First-principles data

At the rev-vdW-DF2 on r2SCAN+rVV10 geometries level, the reaction Si-N + HF → Si-F + H-N of one molecule with one Si-N bond in SiOCN (amorphous, 11 at% H, model formula Si₄₀O₄₀N₁₈C₁₀H₁₄) (one bond picked for low TS energy, r = 1.73 Å, attacked Si coordination: 3 O + 1 N, leaving N coordination: 1 H + 2 Si (116°, 116° to the bond)) (remark: barely checked against measurements; the glass is a bond-switching model; probably about 0.2 eV too low, to judge by coupled cluster on molecules; the highest of 2 saddles) shows a reaction barrier measured from the free molecule and the empty glass of -0.09 eV and a transition-state energy above the molecule's lowest state beside the bond of 0.66 eV.
At the r2SCAN+rVV10 level, the reaction Hf(OtBu)4 → C16H35HfO4* + H* (by C-H scission; Hf(OtBu)4 = tetrakis(tert-butoxo)hafnium) at a full inhibitor layer of butanethiol (bound by BuSH → C4H9* + S* + ½ H2; 2.7 per nm²), less one molecule per cell, on clean (110) facet of W (surface cell area 1.48 nm²) (remark: not checked against measurements) shows a ΔETS (vs. separated reactants) of -0.38 eV, an activation barrier from the adsorbed state of 0.87 eV, a change in transition-state energy on inhibition, inhibited minus uninhibited, most favourable site on each surface of 2.53 eV and a ΔEr for forming the adsorbed products from the non-interacting reactants of -1.66 eV.
According to r2SCAN+rVV10, the reaction Ru(cymene)(chd) → C16H21Ru* + H* (by C-H scission; Ru(cymene)(chd) = (1,3-cyclohexadiene)(p-cymene)ruthenium) at a full inhibitor layer of acetic acid (bound by AcOH → C2H3O2* + ½ H2; 7.6 per nm²), less one molecule per cell, on bare Ru(0001) (1.57 nm² cell) (remark: not checked against measurements) has a ΔETS (vs. separated reactants) of 0.99 eV, an activation barrier from the adsorbed state of 1.57 eV, a change in transition-state energy on inhibition, inhibited minus uninhibited, most favourable site on each surface of 3.36 eV and a ΔEr for forming the adsorbed products from the non-interacting reactants of 0.44 eV.
According to optB88-vdW//r2SCAN+rVV10, the reaction Mo(PhEt)2 → Mo(PhEt)* + PhEt* (Mo(PhEt)2 = bis(ethylbenzene)molybdenum) at a full inhibitor layer of butanal (bound by butanal → C4H7O* + ½ H2; 5.6 per nm²), less one molecule per cell, on bare TiN(100) (1.78 nm² cell) (remark: not checked against measurements; from a constrained structure, not a true saddle) has a ΔETS (vs. separated reactants) of 7.31 eV, an activation barrier from the adsorbed state of 8.46 eV and a change in transition-state energy on inhibition, inhibited minus uninhibited, most favourable site on each surface of 7.47 eV.
According to r2SCAN+rVV10, the reaction Si-C + H2 → Si-H + H-C of one molecule with one Si-C bond in hydrogenated amorphous silicon carbonitride (SiCN:H) with 39% H (modelled as Si36N22C28H54) (at one 1.85 Å bond picked as typical, with the attacked Si bonded to 1 H, 1 N and 2 C, and the leaving C to 1 H and 3 Si at angles of 106°, 110° and 116° to the bond) (remark: barely checked against measurements; the glass is a bond-switching model; other bonds change too; probably about 0.2 eV too low, to judge by coupled cluster on molecules) has a reaction barrier measured from the free molecule and the empty glass of 3.12 eV and a transition-state energy above the molecule's lowest state beside the bond of 3.21 eV.
According to HSE06-D3(BJ)//r2SCAN+rVV10, the reaction [C2H3O2]* + AlMe3 → Me* + [C2H3O2]AlMe2 (AlMe3 = trimethylaluminium) at a full inhibitor layer of acetic acid (bound by AcOH + OH* → C2H3O2* + H2O; 3.4 per nm²) on a-SiO₂ with an OH site density of 4.1 sites/nm² (surface cell area 1.45 nm²) (remark: not checked against measurements; from a constrained structure, not a true saddle; one patch of a glass that a learned potential made; the slab has a lower form) has a ΔETS (vs. separated reactants) of 0.01 eV and an activation barrier from the adsorbed state of 1.19 eV.
At the rev-vdW-DF2//r2SCAN+rVV10 level, the reaction O-H* + HfI4 → O-HfI3* + HI at a full inhibitor layer of trimethoxy(propyl)silane (bound by Si(nPr)(OMe)3 + H* → SiC5H13O2* + CH4O; 2.5 per nm²), less one molecule per cell, on amorphous HfO2 with 6.7 OH per nm² (1.19 nm² cell) (remark: not checked against measurements; from a constrained structure, not a true saddle; one patch of a glass that a learned potential made; the constraint may raise the top; the true top may be higher) shows a ΔETS (vs. separated reactants) of -0.12 eV, an activation barrier from the adsorbed state of 1.04 eV and a change in transition-state energy on inhibition, inhibited minus uninhibited, most favourable site on each surface of 1.60 eV.
According to rev-vdW-DF2 on r2SCAN+rVV10 geometries, the reaction Si-H + H2 → Si-H + H2 of one molecule with one Si-H bond in a-Si:H (10% H, H₁₂Si₁₀₈ cell) (at one 1.5 Å bond picked for a low transition state, with the attacked Si bonded to 1 H and 3 Si, and the leaving H to 1 Si) (remark: barely checked against measurements; a learned potential made the glass; other bonds change too; some cells of the glass have a lower form; probably about 0.2 eV too low, to judge by coupled cluster on molecules; the highest of 2 saddles; a higher saddle may lie on the way) has a reaction barrier measured from the free molecule and the empty glass of 1.92 eV.
At the HSE06-D3(BJ)//r2SCAN+rVV10 level, the reaction O-H* + Ru(tmm)(CO)3 → O-Ru(CO)3(tmm·H)* (Ru(tmm)(CO)3 = tricarbonyl(trimethylenemethane)ruthenium) at a full inhibitor layer of trimethoxy(propyl)silane (bound by Si(nPr)(OMe)3 + H* → SiC5H13O2* + CH4O; 2.0 per nm²), less one molecule per cell, on amorphous TiO2 with 4.1 OH per nm² (1.46 nm² cell) (remark: not checked against measurements; one patch of a glass that a learned potential made) shows a ΔETS (vs. separated reactants) of 0.46 eV, an activation barrier from the adsorbed state of 1.38 eV, a change in transition-state energy on inhibition, inhibited minus uninhibited, most favourable site on each surface of 0.24 eV and a ΔEr for forming the adsorbed products from the non-interacting reactants of -0.74 eV.
According to HSE06-D3(BJ)//r2SCAN+rVV10, the reaction O-[C3H9Si]* + AlMe2(OiPr) → O-AlMe(OiPr)* + [C3H9Si]Me (AlMe2(OiPr) = isopropoxodimethylaluminium) at a full inhibitor layer of (dimethylamino)trimethylsilane (bound by SiMe3(NMe2) + H* → SiC3H9* + C2H7N; 2.7 per nm²) on a-Al₂O₃ with an OH site density of 7.2 sites/nm² (surface cell area 1.11 nm²) (remark: not checked against measurements; one patch of a glass that a learned potential made; the slab has a lower form) has a ΔETS (vs. separated reactants) of 0.16 eV, an activation barrier from the adsorbed state of 1.46 eV, a ΔEr for forming the adsorbed products from the non-interacting reactants of -0.80 eV and an energy of the separated products relative to the separated reactants of -0.47 eV.
At the ωB97M-V//r2SCAN+rVV10 level, the reaction N-H* + RuCpEt(CO)2 → N-RuEt(CO)2* + CpH (RuCpEt(CO)2 = dicarbonyl(cyclopentadienyl)(ethyl)ruthenium) at a full inhibitor layer of acetic acid (bound by AcOH + NH2* → C2H3O2* + NH3; 4.3 per nm²) on amorphous Si₃N₄ surface with 4.3 NH₂ nm⁻² and 4.3 NH nm⁻² (surface cell area 1.16 nm²) (remark: not checked against measurements; its edge-sharing tetrahedra may be unusually reactive; one patch of a glass that a learned potential made; the slab has a lower form) shows a ΔETS (vs. separated reactants) of 2.30 eV, an activation barrier from the adsorbed state of 3.24 eV, a change in transition-state energy on inhibition, inhibited minus uninhibited, most favourable site on each surface of 1.03 eV, a ΔEr for forming the adsorbed products from the non-interacting reactants of 1.21 eV and an energy of the separated products relative to the separated reactants of 1.84 eV.
According to PBE0-D3(BJ) on r2SCAN+rVV10 geometries, the reaction Si-O + HF → Si-F + H-O of one molecule with one Si-O bond in amorphous silicon oxycarbide with 9% C and no H (modelled as Si42C10O64) (at one 1.61 Å bond picked as typical, with the attacked Si bonded to 4 O, and the leaving O to 2 Si at an angle of 122° to the bond) (remark: barely checked against measurements; the glass is a bond-switching model; probably about 0.2 eV too low, to judge by coupled cluster on molecules; the attacked bond doesn't fully break) has a reaction barrier measured from the free molecule and the empty glass of 0.90 eV and a transition-state energy above the molecule's lowest state beside the bond of 1.26 eV.